Calculations on InAlO3 (R3c) (on the lattice of BiAlO3) with r2SCAN yield a mean nearest-neighbor separation of 1.988 Å and an avg. NN distance at the In site (6 neighbors) of 2.241 Å. Calculations on lithium hexafluorotantalate (Fm-3m) with LDA yield a formation energy per atom of -3.41 eV per atom. With r2SCAN, we obtain for the magnesium titanium gold silicide MgTiAu2Si2 (P-6m2) a magnetic moment per atom of 0.05 μB per atom. With Hartree-Fock, we obtain for In6P4SbAs (Cm) an average volume per atom of 28.6 Å³ per atom. With HSE06, we obtain for the molybdenum aluminum carbide Mo2AlC (R-3m) a near-Fermi-level density of states (DOS, window half-width ≈ 0.2 eV) of 0.819 states/eV per atom and an average electron speed at the Fermi level of 3.760 10⁵ m/s. With HISS, we obtain for the Ti-Cu-Pd-Al compound Ti2CuPdAl2 (C2/m) a magnetic moment per atom of 0.57 μB per atom. Calculations on NaMoCl6 (R-3) (+3% uniaxial strain along [0001]) with PBEsol (remark: without LO-TO splitting) yield a top zone-centre optical mode of 359 cm⁻¹. With TASK, we obtain for the copper indium tin selenide CuInSnSe4 (I-4) a calculated energy gap of 1.08 eV. Measurements on CuInSnSe4 (tetragonal) find a band gap of 0.71 eV. Calculations on the beryllium copper chloride BeCu2Cl4 (I-42m) with GFN1-xTB (tight binding) yield an average volume per atom of 21.5 Å³ per atom. Calculations on the Cd-Ag-Zn compound Cd2AgZn (Pm) with PET-OMAD-S (machine-learned potential) (remark: without LO-TO splitting) yield a top zone-centre optical mode of 181 cm⁻¹. With HSE06, we obtain for Tl2CdSnTe3Se (Cm) a calculated energy gap of 0.00 eV. With LDA+SOC, we obtain for HgF (I4/mmm) (at 4 GPa) a lowest ω_opt(Γ) (< 0 if imaginary) of 45.90 cm⁻¹. Calculations on the Ta-Nb-V-Al compound TaNb3V4Al4 (Pmm2) (+0.5% isotropic strain within the (001) plane) with PBEsol yield an average volume per atom of 15.3 Å³ per atom. Calculations on Ga3Al2P2Sb3 (R3m) with MACE-MPA-0 (machine-learned potential) yield a formation energy per atom of -0.25 eV per atom. Calculations on C54 titanium disilicide (uniaxially strained by +2.4% along [001], zero transverse strain) with r2SCAN yield a mean nearest-neighbor separation of 2.571 Å, a shortest center-to-vertex distance in the Ti coordination polyhedron of 2.594 Å and a maximum first-shell bond length around titanium of 2.784 Å. Calculations on W3CrSi2C6 (P3m1) with r2SCAN yield a near-Fermi-level density of states (DOS, window half-width ≈ 0.4 eV) of 0.387 states/eV per atom, a spin polarisation near the Fermi level of 18.95 % and a maximum local spin moment of 2.099 μ_B.